Task: estimate the r2SCAN result for a Ga atom (neighbours O at 1.80, 1.81 and 1.85 Å; nearest metal In at 2.99 Å; 2.04 Å from the defect) at an O vacancy (charge +1; the missing O was bonded to 3 In and 1 Ga; nearest metals In at 1.8 Å, Ga at 2.0 Å, In at 2.5 Å, In at 2.6 Å and Zn at 3.2 Å) in underdense amorphous InGaZnO<sub>4</sub> of density 5.53 g/cm³ (remark: not checked against measurements; a learned potential made the glass; this method's Ga and In couplings were 30 to 70% too small in two measured radicals; the isotropic part lacks core polarization; this form is never the stable one in HSE06).
Answer: isotropic ⁶⁹Ga hyperfine coupling 615 MHz, principal ⁶⁹Ga hyperfine value (smallest in size) 570 MHz, principal ⁶⁹Ga hyperfine value (middle in size) 574 MHz and principal ⁶⁹Ga hyperfine value (largest in size) 702 MHz

Q: What does HSE06 on r2SCAN geometries give for a Ga atom (neighbours O at 1.93, 1.98, 2.02 and 2.03 Å; nearest metal Ga at 2.72 Å; 1.66 Å from the defect) with the most spin in its sphere at an O vacancy (charge +1; the missing O was bonded to 3 Ga; nearest metals Ga at 1.7 Å, Ga at 1.7 Å, Ga at 2.5 Å, Ga at 3.1 Å and Ga at 3.1 Å) in amorphous-phase Ga<sub>2</sub>O<sub>3</sub> (remark: not checked against measurements; a learned potential made the glass; this method's Ga and In couplings were 30 to 70% too small in two measured radicals; the isotropic part lacks core polarization; this form is never the stable one in HSE06)?
A: The isotropic ⁶⁹Ga hyperfine coupling is 2157 MHz, the principal ⁶⁹Ga hyperfine value (smallest in size) is 2101 MHz, the principal ⁶⁹Ga hyperfine value (middle in size) is 2103 MHz and the principal ⁶⁹Ga hyperfine value (largest in size) is 2268 MHz.

Task: estimate the r2SCAN result for a Ga atom (neighbours O at 1.82, 1.83 and 1.89 Å; nearest metal Ga at 2.72 Å; 1.71 Å from the defect) with the most spin in its sphere at an O vacancy (charge +1; the missing O was bonded to 3 Ga; nearest metals Ga at 1.6 Å, Ga at 1.7 Å, Ga at 2.6 Å, Ga at 3.3 Å and Ga at 3.4 Å) in amorphous Ga-Zn oxide (Ga:Zn = 5:1) (remark: not checked against measurements; a learned potential made the glass; the structure isn't a minimum in HSE06; this method's Ga and In couplings were 30 to 70% too small in two measured radicals; the isotropic part lacks core polarization; this form is never the stable one in HSE06).
Answer: isotropic ⁶⁹Ga hyperfine coupling 881 MHz, principal ⁶⁹Ga hyperfine value (smallest in size) 822 MHz, principal ⁶⁹Ga hyperfine value (middle in size) 825 MHz and principal ⁶⁹Ga hyperfine value (largest in size) 997 MHz